First-principles data

hexagonal Ti3Ni3GeSi2 [P-6]; PBE; ΔHf -0.76 eV per atom
rhombohedral CsCd4P3 [R-3m]; r2SCAN+D3(BJ)-ATM; ΔHf -0.29 eV per atom
orthorhombic HfGeSi2O8 [C222]; r²SCAN; ΔHf -2.70 eV per atom
Ta3Nb3C4P2 [R32]; LDA (remark: doubtful: it includes the strain energy of another functional's geometry); ΔHf -0.23 eV per atom
orthorhombic Ni2AuSn [Cmcm]; MACE-MPA-0 (machine-learned potential); ΔHf -0.11 eV per atom
monoclinic Sb3GaSe4Te2 [Cm], free-standing 2D crystal, 1 layer; SevenNet-l3i5 (machine-learned potential) (remark: doubtful: it includes the strain energy of another functional's geometry); ΔHf -0.24 eV per atom
tetragonal ordered Ba0.5Sr0.5TiO3 [P4mm]; r²SCAN; ΔHf -3.43 eV per atom
trigonal NiTeSe [P3m1]; PBEsol; ΔHf -0.30 eV per atom
6R-TaS2 [R3m], free-standing 2D crystal, 1 layer; r²SCAN (remark: doubtful: it includes the strain energy of another functional's geometry); ΔHf -1.17 eV per atom
Zn2NCl [P3m1], sheet, 1 layer; LDA (remark: doubtful: it includes the strain energy of another functional's geometry); ΔHf -0.41 eV per atom
TiAl2 [I41/amd]; PET-OMat-S (machine-learned potential); ΔHf -0.44 eV per atom
Ge4Si3C [P3m1]; PET-OMat-S (machine-learned potential); ΔHf 0.33 eV per atom
chalcopyrite CuInSe2 [I-42d]; PBEsol; ΔHf -0.41 eV per atom; vs lab value: formation enthalpy = -200 kJ/mol
A15 Nb3Ge [Pm-3n]; r²SCAN; ΔHf -0.33 eV per atom
monoclinic Cd4Hg2SeSTe4 [C2]; rSCAN (remark: doubtful: it includes the strain energy of another functional's geometry); ΔHf -0.46 eV per atom
monoclinic ordered SrHf0.5Zr0.5O3 [P2_1/c]; PBEsol (remark: doubtful: it includes the strain energy of another functional's geometry); ΔHf -3.44 eV per atom